Computed values

formula & system & theory & remark & isotropic hyperfine coupling constant of ¹⁷⁷Hf [MHz] & axial part (A∥ − A_iso)/2 of the ¹⁷⁷Hf hyperfine tensor [MHz] \\
\hline
monoclinic HfO2 & Be-on-Hf substitution (Be_Hf), charge -1, spin 1/2, about C1 symmetry, nucleus: Hf with 7 O at 2.02 to 2.34 Å, 2.11 Å from the atom with the most spin & hybrid DFT (HSE06) & this charge is never the stable one; the isotropic part lacks core polarization & -33.5 & 1.07 \\